Computed values

Ru (space group Fm-3m, cubic), under a constant hydrostatic pressure of 4 GPa, in tension along [100], other stresses relaxed, stress and strain counted from the hydrostatic state by r2SCAN => length of the most stretched Ru–Ru bond at 0% tensile strain 2.666 Å, length of the most stretched Ru–Ru bond at 1% tensile strain 2.675 Å, length of the most stretched Ru–Ru bond at 2.5% tensile strain 2.689 Å, length of the most stretched Ru–Ru bond at 5% tensile strain 2.714 Å